Calculated properties

r2SCAN+rVV10 run on short-circuited metal-insulator-metal stack (metal: Pt(001), insulator: wurtzite Al₀.₆₇Sc₀.₃₃N(0001)), 8 cation monolayers, alloy ordered with zigzag chains of the minor cation, misfit taken up by straining the fcc Pt, atomically abrupt interfaces, no domain walls, numbering starts at the interface with negative polarization charge (remark: not checked against measurements; the electrode is strained by up to 5.8%) finished: out-of-plane polar cation-anion offset in cation plane 7 = 0.51 Å, out-of-plane polar cation-anion offset in cation plane 8 = 0.58 Å
r2SCAN+rVV10 run on Lu-doped layered hexagonal Al₀.₈₃Sc₀.₁₇N (12.5% of cation sites, layers held flat), no applied stress, one SQS realization with cell contents Al₃₄Sc₈Lu₆N₄₈ finished: effective coordination number of N = 4.4, mean bond length of N = 2.011 Å
a collision-limit estimate on ωB97M(2)//PBE0-D3(BJ) run on gas-phase reaction MoCp2H2 → MoCp2H + H (remark: not checked against measurements) finished: log10 of an upper bound on the high-pressure rate constant in s⁻¹ (200 °C) = -15.0, log10 of an upper bound on the high-pressure rate constant in s⁻¹ (300 °C) = -9.4, log10 of an upper bound on the high-pressure rate constant in s⁻¹ (400 °C) = -5.5
scalar-relativistic Hartree-Fock run on isolated neutral Ge–Pt atom pair, lowest-lying state found, central collision (b = 0), energy in the centre-of-mass frame (remark: not checked against measurements; lacks spin-orbit coupling, which matters here) finished: distance of closest approach (at 1 eV) = 1.848 Å, distance of closest approach (at 3 eV) = 1.757 Å, distance of closest approach (at 10 eV) = 1.594 Å, distance of closest approach (at 30 eV) = 1.396 Å, distance of closest approach (at 100 eV) = 1.148 Å, distance of closest approach (at 300 eV) = 0.910 Å
B2GP-PLYP-D3(BJ)//ωB97X-D3(BJ) run on gas-phase dissociation BMe2(OMe) → BMe2 + OCH3 (remark: not checked against measurements) finished: bond dissociation energy at 0 K = 5.81 eV
DFT-r2SCAN run on amorphous In-Ga-Zn oxide (In:Ga:Zn = 5:1:3), Zn atom (bonded to 4 O; 3.85 Å from the defect) at interstitial H (charge -1; as a hydroxyl; nearest metals In at 2.5 Å, In at 2.6 Å, In at 2.6 Å, In at 2.7 Å and Zn at 3.4 Å) (remark: not checked against measurements; a learned potential made the glass; it may ionize in a larger cell; metals trap two of the electrons, and in HSE06 such forms are almost never as stable as charge +1; includes a lasting rearrangement of the glass; without the cell's charged background, about 0.2 eV higher per unit of positive charge; with the core hole its sign may differ) finished: initial-state Zn 1s binding-energy shift (relative to its element's mean in the defect-free film) = 0.03 eV, initial-state Zn 1s binding-energy shift (relative to the same atom without the defect) = 0.01 eV
DFT-r2SCAN run on phosphorus substituted for nickel at the (101) twin boundary in MnP-structured NiSi, A = 1.01 nm² per solute (remark: not checked against measurements; the solute relaxes over 1 Å off that site) finished: segregation energy from a substitutional site in bulk NiSi (negative if bound) (most stable site) = -1.97 eV
PBEsol on r2SCAN geometries run on TiC in Fm3̄m, #225, Pt impurity, rich conditions defined by equilibrium with the elemental solids or by vacancy formation energies falling to zero, other intermetallic or compound phases disregarded (remark: the same calculation in r2SCAN missed its lab check) finished: equilibrium activation energy of diffusion by C vacancies, from its most stable site (Ti-rich) = 3.27 eV, equilibrium activation energy of diffusion by C vacancies, from its most stable site (C-rich) = 5.28 eV
r2SCAN+rVV10 run on clean TiN(100) surface, reaction [CO2]H* + RuO4 → [CO2]ORuO2(OH)* at a full inhibitor layer of HCOOH (bound by HCOOH → CHO2* + ½ H2; 5.6 per nm²), simulation cell cross-section 1.78 nm² (remark: not checked against measurements; its electronic state is in doubt; the adsorbed precursor is ionized, so this holds only at about one per cell) finished: activation barrier (from the adsorbed state) = 0.44 eV
RPBE run on F₂/C54-TiSi₂(001), clean surface, coverage 0.64 per nm², reacted: split into 2 × F (on Ti), 1 F-F bond opened (remark: the thin slab distorts; the surface is metastable, as it has a lower form) finished: shortest bond from adsorbate F to surface Ti = 1.82 Å
r2SCAN+rVV10 run on monoclinic Hf₀.₅Zr₀.₅O₂, space group P21/c, with Ge substituted on 6.25% of the cation sublattice, lattice-matched to the polar phase's (001) plane under -2% biaxial strain, own minimum-energy orientation, cation disorder from a single Hf₁₅Zr₁₅Ge₂O₆₄ SQS (remark: not checked against measurements) finished: shortest edge of the pseudocubic cell = 4.917 Å, middle edge of the pseudocubic cell = 5.172 Å, longest edge of the pseudocubic cell = 5.342 Å
r2SCAN+rVV10 run on bare bixbyite In2O3(111), reaction Hf(NMe2)4 → Hf(NMe2)3* + NMe2* (dissociative adsorption), periodic surface cell, 1.78 nm² (remark: not checked against measurements) finished: adsorption energy before reaction (negative if bound) = -3.36 eV
r2SCAN+rVV10 run on W3/W(110), most stable isomer lying flat on the surface finished: shortest W-W distance within the cluster = 2.61 Å, shortest distance to a surface W atom = 2.46 Å, net Bader charge on the cluster = -0.48 e, net Hirshfeld spin moment on the cluster = 0.0 μB, adhesion energy against the free cluster frozen in this shape (positive if bound) = 16.23 eV
CCSD(T)//PBE0-D3(BJ) run on gas-phase reaction Cd(OEt)2 → Cd(OH)(OEt) + C2H4 (remark: not checked against measurements) finished: activation enthalpy at 298 K (one step) = 242.5 kJ/mol
DFT-r2SCAN run on wurtzite GaN in P63mc, Be migration by the interstitial mechanism, path: the lowest for long-range travel within one plane, charge +2 (remark: a rival form or path lies close; not checked against measurements) finished: lowest principal value of the saddle's elastic dipole less the ground state's orientation average (positive if it expands the crystal) = -1.3 eV, middle principal value of the saddle's elastic dipole less the ground state's orientation average (positive if it expands the crystal) = -1.3 eV, highest principal value of the saddle's elastic dipole less the ground state's orientation average (positive if it expands the crystal) = 0.6 eV
DFT-r2SCAN run on interstitial H in amorphous Ga-Zn oxide (Ga:Zn = 1:5), charge +1, as a hydroxyl whose O is bonded to Zn at 1.95 Å, Zn at 2.00 Å, with the next O 1.89 Å from H (remark: a learned potential made the glass; this method's wavenumbers just missed their lab check) finished: harmonic O-H stretch wavenumber = 3386 cm-1, O-H bond length = 0.983 Å, Bader charge of H = 0.62 e